Simulation summary

- Y6IrO12 (R-3): r2SCAN largest local moment 1.22 μB, saturation magnetic polarisation Js 0.00 T, energy change from FM to the most stable non-FM ordering -2 meV per magnetic atom
- La3TbAu2As4 (R-3m), (10-14)-oriented surface: r2SCAN surface energy per unit area 0.87 J/m^2
- Y2BeB2O7 (P-421m): PBEsol, at the ground state's structure estimated energy of the trivalent cerium 5d state below the bottom of the conduction band 0.85 eV
- Zn2InNbN4 (I-42m): r2SCAN high-frequency dielectric constant ε∞ (r2SCAN) 6.70
- Pt8Ag14F (P2/m): r2SCAN net spin moment 0.00 μB per atom
- LiBe2InTe4 (Pc): HSE06 computed minimum vertical gap between the valence and conduction bands 2.12 eV, crystal density 4.99 g/cm³, E_compound − E_competing phases 28 meV atom⁻¹
- ordered OsTe1.5Se0.5 (P21), (001)-oriented surface: r2SCAN+rVV10 IP 4.97 eV
- Mg3WO6 (R-3), neutral O vacancy: r2SCAN vacancy-induced change in total magnetic moment 0.00 μB
- Zr3Nb2Ge3 (P63/mcm): r2SCAN shear modulus of elasticity 72 GPa, E 186 GPa
- Be3InBP4 (P-43m): r2SCAN E_form -0.01 eV atom⁻¹
- Sm3Cu3Sb4 (I-43d), (110)-oriented surface: r2SCAN (remark: on (110), nearest to Cu and Sb) r2SCAN NH3(g) dissociative chemisorption barrier 0.08 eV, energy barrier for NH3 dissociation from the molecularly adsorbed state (r²SCAN) 1.29 eV, r2SCAN transition-state energy for NH3 dissociation 0.08 eV, r²SCAN co-adsorption energy of adjacent NH3 fragments -0.71 eV
- TmCuZn2O4 (P-3m1): r2SCAN E_form -2.14 eV atom⁻¹